Simulation summary

With HSE06 hybrid DFT, we obtain for BeTi(AsO4)2 [I-4] a theoretical bandgap energy of 5.27 eV.